Computed values

r2SCAN+rVV10 gives the reaction Si-OH + CH3OH → Si-OCH3 + H2O of one molecule with one Si-OH bond in SiO2 (amorphous, Si:OH = 6:1, model formula Si36O75H6) (at one 1.61 Å bond picked as typical, with the attacked Si bonded to 4 O, and the leaving O to 1 H and 1 Si at an angle of 127° to the bond, in the product) (remark: the glass is a bond-switching model) a d(Si–O) between the attacked atom and the O from the molecule of 1.62 Å.
harmonic transition-state theory on RPBE//rev-vdW-DF2 gives the elementary step SiI2OCH(CH3)2* → SiIOCH(CH3)2* + I* over the silicon-terminated (021) facet of C49-phase TiSi2 (axis convention a < c < b) (remark: the saddle is mainly another motion than the bond's breaking) a log10(k_f/s⁻¹) at 200 °C of 9.9, a log10(k_f/s⁻¹) at 300 °C of 10.2, a log10(k_f/s⁻¹) at 400 °C of 10.5 and a log10(k_rev/s⁻¹) at 300 °C, per site at unit coverages of 4.0.